First-principles data

Task: estimate the r²SCAN+rVV10 result for the AlMn4V3(100) surface (space group Im-3m, No. 229).
Answer: surface formation energy 2.35 J/m^2

Q: What does DFT-r2SCAN give for the SnPt2(111) surface (space group I4/mmm, No. 139)?
A: The surface formation energy is 1.17 J/m^2.

Task: estimate the DFT-r2SCAN result for the Ga5AgSe8(001) surface (space group P-42m, No. 111).
Answer: surface formation energy 0.25 J/m^2

Q: What does DFT-r2SCAN give for the (101) surface of FeB2 (space group Pnma) (no spin)?
A: The surface formation energy is 2.90 J/m^2.

Q: What does r²SCAN+rVV10 give for the (112) surface of VSb3O7 (space group P-1) (remark: perhaps lowered by a distortion)?
A: The surface formation energy is 0.48 J/m^2.

Task: estimate the r²SCAN+rVV10 result for the (100) surface of Tl3In5Se8 (space group P422).
Answer: surface formation energy 0.33 J/m^2

Q: What does DFT-r2SCAN give for the (001) surface of SrRh2B2 (space group I4/mmm)?
A: The surface formation energy is 1.12 J/m^2.

Q: What does DFT-r2SCAN give for the (31-1) surface of BaGa4O7 (space group C2/c)?
A: The surface formation energy is 1.03 J/m^2.

Task: estimate the DFT-r2SCAN result for the AlCu4Pr(201) surface (space group Cmmm, No. 65).
Answer: surface formation energy 1.48 J/m^2

Q: What does DFT-r2SCAN give for the (111) surface of Ba4Ce2In2O11 (space group Pm) (remark: may be polar)?
A: The surface formation energy is 0.90 J/m^2.

Task: estimate the r²SCAN+rVV10 result for the (101) surface of scheelite-type CaMoO4 (space group I41/a).
Answer: surface formation energy 0.85 J/m^2

Task: estimate the DFT-r2SCAN result for the GaTi2Si3(115) surface (space group Amm2, No. 38).
Answer: surface formation energy 1.76 J/m^2

Q: What does DFT-r2SCAN give for the Ir2LaGe2(001) surface (space group P4/nmm, No. 129)?
A: The surface formation energy is 1.44 J/m^2.

Task: estimate the DFT-r2SCAN result for the IrSc3C4(111) surface (space group C2/m, No. 12).
Answer: surface formation energy 2.11 J/m^2

Task: estimate the r²SCAN+rVV10 result for the LaI2Br(041) surface (space group Cmcm, No. 63).
Answer: surface formation energy 0.16 J/m^2

Q: What does r²SCAN+rVV10 give for the ScTl3Se3(101) surface (space group P2_1/m, No. 11)?
A: The surface formation energy is 0.28 J/m^2.

Task: estimate the DFT-r2SCAN result for the Al17O21N3(1-11) surface (space group P1, No. 1).
Answer: surface formation energy 2.02 J/m^2

Task: estimate the r²SCAN+rVV10 result for the InSbTe3(11-20) surface (space group R3m, No. 160).
Answer: surface formation energy 0.41 J/m^2

Q: What does DFT-r2SCAN give for the CuPt4CoFe2(001) surface (space group P4mm, No. 99)?
A: The surface formation energy is 1.82 J/m^2.

Q: What does DFT-r2SCAN give for the Ni4Hf8N(100) surface (space group Imma, No. 74) (NM calculation)?
A: The surface formation energy is 2.20 J/m^2.

Task: estimate the DFT-r2SCAN result for the CuHo2KSe4(131) surface (space group Cmcm, No. 63).
Answer: surface formation energy 0.55 J/m^2

Task: estimate the DFT-r2SCAN result for the Cd4SeS3(11-20) surface (space group R3m, No. 160).
Answer: surface formation energy 0.43 J/m^2

Q: What does DFT-r2SCAN give for the Cr2Se3(2-1-12) surface (space group P-31c, No. 163)?
A: The surface formation energy is 0.67 J/m^2.

Q: What does r²SCAN+rVV10 give for the kesterite SnBeCu2S4(101) surface?
A: The surface formation energy is 0.69 J/m^2.